## monoclinic HfO2 [P21/c], C on O's site next to interstitial Cu, charge 0, spin 1/2, on the O site with 4 Hf at a mean 2.20 Å, about C1 symmetry, nucleus: Cu with 1 C at 1.87 Å, 2 O at 1.91 to 1.98 Å and 3 Hf at 2.59 to 2.72 Å, part of the defect, 1.87 Å from the atom with the most spin
HSE06 results
remark: transition-metal guests' couplings missed their lab check; much of the isotropic part may be the PAW potential's error; the orbital term is left out, and may be large
⁶³Cu principal hyperfine coupling constant (smallest in magnitude): -57.6 MHz
principal copper-63 hyperfine component of intermediate magnitude: -84.7 MHz
principal value of A(⁶³Cu) with the largest magnitude: -216 MHz
core-electron part A1c of the ⁶³Cu contact hyperfine coupling: -30.7 MHz